First-principles data

formula & system & theory & remark & log₁₀ of the first-order rate constant for reaction from the adsorbed state, in s⁻¹, at 300 °C \\
\hline
α-cristobalite SiO2(101) with 4.9 single silanols per nm² & reaction O-SiHMe(OEt)* + O3 → O-SiH(OEt)(OOOMe)* (oxidant's insertion; following O-H* + SiHMe(OEt)2 → O-SiHMe(OEt)* + EtOH; the grafted Si is bonded to one O of the surface), 1.63 nm² cell & transition-state theory on HSE06-D3(BJ)//r²SCAN+rVV10 & not checked against measurements; a lower path may exist; one determinant describes ozone poorly & 2.2 \\